GGA-PBEsol predicts that ZrV4Ru5 [P4/mmm] has a density of states within about 0.4 eV of the Fermi level of 1.147 states/eV per atom.
GGA-PBEsol gives tetragonal Al4NiPt3 [P4/mmm] a density of states within about 0.4 eV of the Fermi level of 0.379 states/eV per atom, a shear modulus (Hill average) of 42.45 GPa, a Young's modulus (Hill average) of 118.7 GPa, an elastic constant C11 of 209.5 GPa, an elastic constant C12 of 184.2 GPa and an elastic constant C13 of 188.2 GPa.
WC predicts that Re substituting for W in WAlO4 [Cmmm] (1 in 4) (remark: doubtful: the cells may differ in a second way, such as a distortion that only some of them made, so their differences needn't come from the stated change) has a density of states within about 0.4 eV of the Fermi level of 0.112 states/eV per atom, a spin polarisation near the Fermi level of 18.40 % and a largest spin moment on one atom of 0.529 μB.
r2SCAN meta-GGA gives trigonal Sn3Au3CuIn2 [P3m1] a density of states within about 0.4 eV of the Fermi level of 0.332 states/eV per atom.
r2SCAN+D3(BJ) predicts that Sn-site Pb (Pb_Sn) (site 2 of 3) in monoclinic Sn3VS6Se2 [P2/m] (on 1 of 6 sublattice sites) has a density of states within about 0.4 eV of the Fermi level of 0.321 states/eV per atom, a spin polarisation near the Fermi level of 46.76 %, a net spin moment of the cell of 1.796 μB and a largest spin moment on one atom of 1.126 μB.
rSCAN gives the neutral Pt vacancy (V_Pt) (next to 2 Al and 10 Pt) in cubic AlPt7 [Fm-3m] (32-atom supercell) a density of states within about 0.4 eV of the Fermi level of 0.929 states/eV per atom.
HSE06 hybrid DFT predicts that a neutral H interstitial in YPtZnAl2 [I4mm] (25-atom cell) has a density of states within about 0.4 eV of the Fermi level of 0.388 states/eV per atom.
GGA-PBEsol predicts that Ti3Ta3GeSi2 [P-62m] has a density of states within about 0.4 eV of the Fermi level of 0.778 states/eV per atom, a shear modulus (Hill average) of 93.07 GPa, a Young's modulus (Hill average) of 239.6 GPa, an elastic constant C11 of 305.9 GPa, an elastic constant C12 of 115.8 GPa and an elastic constant C13 of 146.9 GPa.
r2SCAN+SOC predicts that the neutral C vacancy (V_C) (next to 6 Ti) in trigonal Al2TaTi5C4 [P-3m1] (48-atom supercell) has a density of states within about 0.4 eV of the Fermi level of 0.370 states/eV per atom.
r2SCAN+SOC predicts that rhombohedral Y8PTe4Se3 [R-3m] has a density of states within about 0.4 eV of the Fermi level of 0.394 states/eV per atom.
r2SCAN meta-GGA predicts that monoclinic In4Al2N4SbP [Cm] has a density of states within about 0.4 eV of the Fermi level of 0.046 states/eV per atom, a shear modulus (Hill average) of 49.21 GPa, a Young's modulus (Hill average) of 128.2 GPa, an energy of mixing from AlIn2N2P and AlIn2N2Sb in the Imm2 structure of 17.22 meV/atom, a Poisson's ratio (Hill average) of 0.303 and a longitudinal speed of sound in a polycrystal of 5.547 km/s.
TM gives Se-site Cl (Cl_Se) in orthorhombic SnVS3Se [Ima2] (x_Cl = 25%) a density of states within about 0.4 eV of the Fermi level of 0.406 states/eV per atom, a spin polarisation near the Fermi level of 75.44 %, a net spin moment of the cell of 4.958 μB and a largest spin moment on one atom of 1.418 μB.
GGA-PBEsol gives Ti-site Ta (Ta_Ti) in cubic Co7Ti4Ge6 [Im-3m] (on 1 of 8 sublattice sites) a density of states within about 0.4 eV of the Fermi level of 0.805 states/eV per atom.
r2SCAN+rVV10 predicts that the (100) facet of orthorhombic OsNaO3 [Pnma] (10.7-Å-thick slab) has a density of states within about 0.4 eV of the Fermi level of 0.376 states/eV per atom.
GGA-PBEsol predicts that tetragonal SnGdO [P4/nmm] (remark: doubtful) has a density of states within about 0.4 eV of the Fermi level of 0.286 states/eV per atom.
DFT-LDA gives Pd-site Rh (Rh_Pd) in L12 Pd3Fe (on 1 of 24 sublattice sites) a density of states within about 0.4 eV of the Fermi level of 1.033 states/eV per atom, a spin polarisation near the Fermi level of -48.80 % and a largest spin moment on one atom of 3.250 μB.
HSE12s gives a neutral H interstitial (H_i) in tetragonal SnPd3 [I4/mmm] (32-atom supercell) a density of states within about 0.4 eV of the Fermi level of 0.279 states/eV per atom.
GGA-PBEsol predicts that Si-site Ge (Ge_Si) (8-fold site) in rhombohedral Rh3ScSi7 [R-3c] (on 1 of 28 sublattice sites) has a density of states within about 0.4 eV of the Fermi level of 0.223 states/eV per atom.
GGA-PBEsol predicts that rhombohedral Zn7Ti6 [R-3m] has a density of states within about 0.4 eV of the Fermi level of 0.942 states/eV per atom, a spin polarisation near the Fermi level of -4.56 % and a largest spin moment on one atom of 0.954 μB.
GGA-PBEsol predicts that Cr2CoNi5 [I4/mmm] (remark: doubtful) has a density of states within about 0.4 eV of the Fermi level of 1.212 states/eV per atom, a spin polarisation near the Fermi level of 64.04 %, a shear modulus (Hill average) of 120.6 GPa, a Young's modulus (Hill average) of 307.5 GPa, a largest spin moment on one atom of 1.896 μB and an energy of mixing from CrNi3 and CrCo3 in the Pm-3m structure of 10.68 meV/atom.
OFR2 gives monoclinic Al2In3N4As [Cm] a density of states within about 0.4 eV of the Fermi level of 0.066 states/eV per atom.
r2SCAN+SOC predicts that the neutral La vacancy (V_La) in tetragonal Ga2InPtLa [P4/nmm] (30-atom supercell) has a density of states within about 0.4 eV of the Fermi level of 0.458 states/eV per atom.
HISS predicts that trigonal SnGa2Co2 [P-3m1] has a density of states within about 0.4 eV of the Fermi level of 0.461 states/eV per atom.
MS1 gives Ti-site Nb (Nb_Ti) in δ′-dititanium nitride (x_Nb = 2.78%) a density of states within about 0.4 eV of the Fermi level of 0.454 states/eV per atom.